compound & symmetry & method & remark & result \\
\hline
monoclinic BaAs$_2$Bi & C2/m, No. 12 & r²SCAN & - & G$_H$ 16.00 GPa; VRH-averaged elastic modulus E 41.23 GPa; polycrystalline Poisson's ratio ν (Hill average) 0.288; speed of sound (longitudinal, polycrystalline) 2.884 km/s; isotropic aggregate V$_S$ 1.572 km/s \\
monoclinic CaIn$_2$O$_4$ & P2$_1$/m, No. 11 & MACE-MPA-0 (machine-learned potential) & - & G$_H$ 38.67 GPa; VRH-averaged elastic modulus E 101.3 GPa; polycrystalline Poisson's ratio ν (Hill average) 0.309; speed of sound (longitudinal, polycrystalline) 5.117 km/s; isotropic aggregate V$_S$ 2.688 km/s; Θ$_D$ (elastic) 364.6 K \\
Zr3NbN4 & Pm-3m & PET-OMAD-S (machine-learned potential) & - & G$_H$ 127.4 GPa; VRH-averaged elastic modulus E 327.6 GPa; C11 547.5 GPa; C12 108.8 GPa; C44 87.08 GPa; polycrystalline Poisson's ratio ν (Hill average) 0.286 \\
cubic ScAuPtZn & F$\bar{4}$3m, No. 216 & PET-OMat-S (machine-learned potential) & - & G$_H$ 16.26 GPa; VRH-averaged elastic modulus E 46.77 GPa; C11 134.8 GPa; C12 121.7 GPa; C44 29.44 GPa; polycrystalline Poisson's ratio ν (Hill average) 0.438 \\
Zr4RuPd & P4/mmm & SevenNet-l3i5 (machine-learned potential) & doubtful: it relaxed to a cell whose proportions differ from the given one's by over 8% & G$_H$ 21.64 GPa; VRH-averaged elastic modulus E 60.70 GPa; C11 162.2 GPa; C12 111.2 GPa; C13 95.56 GPa; C33 94.12 GPa \\
monoclinic Li$_2$GaScO$_4$ & P2/m, No. 10 & MACE-MPA-0 (machine-learned potential) & - & G$_H$ 71.26 GPa; VRH-averaged elastic modulus E 177.7 GPa; polycrystalline Poisson's ratio ν (Hill average) 0.246; speed of sound (longitudinal, polycrystalline) 7.203 km/s; isotropic aggregate V$_S$ 4.178 km/s; Θ$_D$ (elastic) 645.3 K \\
cubic HfRuAl$_2$ & F$\bar{4}$3m, No. 216 & GGA-PBEsol & - & G$_H$ 32.52 GPa; VRH-averaged elastic modulus E 91.48 GPa; C11 165.2 GPa; C12 161.6 GPa; C44 99.87 GPa; polycrystalline Poisson's ratio ν (Hill average) 0.406 \\
tetragonal Ti$_5$Ag$_3$ & P$\bar{4}$m2, No. 115 & PET-OMat-S (machine-learned potential) & - & G$_H$ 53.63 GPa; VRH-averaged elastic modulus E 138.8 GPa; C11 208.4 GPa; C12 63.63 GPa; C13 60.60 GPa; C33 227.6 GPa \\